Simulation summary

Task: estimate the PBEsol result for neutral antisite Hf on the Zr sublattice (Hf(Zr)) in Ti2ZrHfN4 in Pmmm, no. 47 (32 atoms/cell).
Answer: DOS near EF (about ±0.4 eV) 0.392 states/eV per atom

Q: What does PBE give for Ba3B6Ge2O16 in P-1, no. 2 (remark: doubtful: it includes the strain energy of another functional's geometry)?
A: The enthalpy of formation is -2.47 eV atom⁻¹.

Q: What does WC give for a two-dimensional crystal of Al6Te3SeS2 (remark: doubtful)?
A: The E_vac − E_CBM is 3.81 eV.

Task: estimate the revPBE+D3(BJ) result for a sheet of ZnAl2S4 in R3m (2 layers).
Answer: energy of cleavage 1.22 J m-2